Computed values

Crystal	Symmetry	Case	Theory	Remark	Result
Au<sub>2</sub>Ga<sub>2</sub>Sn	No. 194	-	PET-MAD-S 1.6 (machine-learned potential)	-	incompressibility 82 GPa
CoNiPt<sub>2</sub>Se<sub>8</sub>	No. 1	-	hybrid DFT (HSE06)	doubtful: it includes the strain energy of another functional's geometry	alloy formation enthalpy from the P1 parent compounds CoPtSe<sub>4</sub> and NiPtSe<sub>4</sub> -17.24 meV per atom
ordered Sn<sub>0.375</sub>Ge<sub>0.375</sub>Si<sub>0.25</sub>	No. 25	substitutional As on the Si site (next to 2 Ge and 2 Sn), 1 out of 8	MACE-MPA-0+D3(BJ) (machine-learned potential)	-	energy of substitution -0.23 eV
Ga2BAs2Sb	Imm2	(100) surface, 7.8 Å film	DFT (r2SCAN)	-	ionization potential 5.26 eV
(100) SrNiSiN surface	No. 129	5.6 Å slab	v2-sregTM	-	DOS near E<sub>F</sub> (about ±0.2 eV) 0.410 states/eV per atom
(11-20) ZrAuIn surface	No. 186	6.9 Å slab	DFT (r2SCAN)	-	average nearest-neighbour interatomic distance 2.794 Å; slab thickness between the outermost nuclei 5.410 Å; separation of the closest pair of atoms 2.752 Å
SrSn<sub>2</sub>Te<sub>3</sub>	No. 26	neutral Sn vacancy (6-fold site), 24-atom cell, chemical potentials of the pure elements	DFT (r2SCAN)	-	ΔE<sub>f</sub> 0.76 eV
(100) Ba<sub>4</sub>SbTe<sub>2</sub>Cl surface	No. 139	3.4 Å slab	hybrid DFT (HSE06)	-	CBM depth below vacuum 1.97 eV